First-principles data

| compound | case | theory | remark | anharmonic wavenumber (Morse estimate) [cm-1] |
|---|---|---|---|---|
| α-cristobalite SiO$_2$(101) slab bearing 4.9 single silanols (≡Si-OH) per square nanometer of surface | band of the O-H stretch of weakly hydrogen-bonded OH bonded to Si (the lower in wavenumber of 2 such; one mode per cell) at the reacting site before the step O-MoCl4* + H2O → O-MoCl3(OH)* + HCl (earlier: MoCl5 binds at O-H and loses Cl as HCl), 1.6 nm² per periodic cell | r²SCAN+rVV10 | such values missed their lab check in r2SCAN+rVV10; rough for a hydrogen-bonded group | 3419 |
| β-Si3N4(0001) with 6.0 NH2 and 6.0 NH per nm² | band of the N-H stretch of hydrogen-bonded NH2 bonded to two Si (the lower in wavenumber of 2 such; one mode per cell) at the reacting site after the step N-H* + MoCl5 → N-MoCl4* + HCl, 1.5 nm² cell | r²SCAN+rVV10 | such values missed their lab check in r2SCAN+rVV10; the product may have lower forms; rough for a hydrogen-bonded group | 2666 |